formula  space group  functional  result
Ca-Y-Pt compound Ca2YPt  Amm2  r2SCAN meta-GGA  optical dielectric constant (real part, 633 nm) -9.1; dielectric loss factor ε″ at 633 nm wavelength 10
Ir-Pt-Zn-Ga compound IrPtZnGa  Pmmm  r2SCAN meta-GGA  ħω_p (intraband, unscreened) 5.79 eV; smallest principal Drude plasma energy ħω_p 4.55 eV; ħω of the lowest plasmon 18.10 eV; localised surface plasmon Q factor (−ε1/ε2) for 633 nm light 0.08; opaque-surface solar absorptance α_sol 41 %; visible light transmittance of a 10 nm film 28 %